DFT results

When an O vacancy defect next to a substitutional Ga impurity at the Zr site in monoclinic zirconium oxide (charge -2, spin 1/2, on the O site with 3 Zr at a mean 2.09 Å, about C1 symmetry, nucleus: O with 4 Zr at 2.15 to 2.27 Å, 3.98 Å from the atom with the most spin) is calculated with HSE06 hybrid DFT, the smallest-magnitude principal value of the ¹⁷O hyperfine tensor is 0.47 MHz, the oxygen-17 hyperfine interaction tensor eigenvalue with the middle absolute value is 0.65 MHz, the principal component of A(¹⁷O) with the largest absolute value is -6.92 MHz and the core-polarisation term of the isotropic ¹⁷O HFCC is 1.62 MHz.

When a substitutional Zr impurity at the Hf site next to a substitutional La impurity at the Hf site in monoclinic hafnium dioxide (charge 0, spin 1/2, about C1 symmetry, nucleus: O with 1 O at 2.09 Å and 4 Hf at 2.19 to 2.46 Å, 2.09 Å from the atom with the most spin) is calculated with HSE06 hybrid DFT, the smallest-magnitude principal value of the ¹⁷O hyperfine tensor is -2.09 MHz, the oxygen-17 hyperfine interaction tensor eigenvalue with the middle absolute value is -3.13 MHz, the principal component of A(¹⁷O) with the largest absolute value is -223 MHz and the core-polarisation term of the isotropic ¹⁷O HFCC is 62.8 MHz.

When Mn on Ti's site in anatase TiO2 in I41/amd (charge +1, spin 2, about Cs symmetry, nucleus: O with 1 Mn at 1.88 Å and 2 Ti at 1.95 Å, 1.88 Å from the atom with the most spin) is calculated with HSE06 hybrid DFT (remark: a lower, rearranged state exists; a state with opposed spins is lower; the ground state is unsure), the smallest-magnitude principal value of the ¹⁷O hyperfine tensor is -0.40 MHz, the oxygen-17 hyperfine interaction tensor eigenvalue with the middle absolute value is -4.68 MHz, the principal component of A(¹⁷O) with the largest absolute value is 5.39 MHz and the core-polarisation term of the isotropic ¹⁷O HFCC is -0.13 MHz.

We ran HSE06 hybrid DFT on Sc on Hf's site next to interstitial H in HfZrO4 in Pc (polar orthorhombic phase, Hf and Zr in alternate (001) planes, charge +1, spin 1/2, about C1 symmetry, nucleus: O with 2 Zr at 2.04 to 2.14 Å and 1 Hf at 2.15 Å, 2.77 Å from the atom with the most spin) and found that its smallest-magnitude principal value of the ¹⁷O hyperfine tensor is -0.53 MHz, its oxygen-17 hyperfine interaction tensor eigenvalue with the middle absolute value is -0.63 MHz, its principal component of A(¹⁷O) with the largest absolute value is -13.3 MHz and its core-polarisation term of the isotropic ¹⁷O HFCC is 3.35 MHz.